Simulation summary

At the r²SCAN+rVV10 level, Tl3AsSe3 in R3m shows an energy offset between the first and second valence bands of 0.00 eV. At the r²SCAN+rVV10 level, Tl2CeAg2S4 in C2/m shows an energy offset between the first and second valence bands of 0.07 eV. At the r2SCAN level, Ca10Al6Si13N30 in P1 shows an energy offset between the first and second valence bands of 0.05 eV. At the r²SCAN+rVV10 level, K2GaCl4F in P4/mmm shows an energy offset between the first and second valence bands of 0.32 eV. At the r²SCAN+rVV10 level, Na2BaCaBr6 in R3 shows an energy offset between the first and second valence bands of 0.01 eV. According to r2SCAN, PrAsO4 in I41/a has an energy offset between the first and second valence bands of 0.00 eV. According to r2SCAN, Li3AgH4 in Pmn2_1 has an energy offset between the first and second valence bands of 0.32 eV. At the r2SCAN level, SrPbF4 in P4/mmm shows an energy offset between the first and second valence bands of 1.58 eV. According to r2SCAN, Sr2As2S5 in Pca2_1 has an energy offset between the first and second valence bands of 0.00 eV. At the r2SCAN level, KAcTiO4 in P4/nmm shows an energy offset between the first and second valence bands of 0.00 eV. At the r²SCAN+rVV10 level, C13H10Cl2N2O in C2/c shows an energy offset between the first and second valence bands of 0.00 eV. According to r2SCAN, half-Heusler DyNiSb has an energy offset between the first and second valence bands of 0.00 eV. According to r²SCAN+rVV10, CaY2Te2Se2 in P2/m has an energy offset between the first and second valence bands of 0.00 eV. At the r2SCAN level, SrZn(OH)4·H2O in P-1 shows an energy offset between the first and second valence bands of 0.00 eV. At the r2SCAN level, Ba2LaV3O11 in P2_1/c shows an energy offset between the first and second valence bands of 0.00 eV. According to r²SCAN+rVV10, AgInTeSe in Cc has an energy offset between the first and second valence bands of 0.08 eV.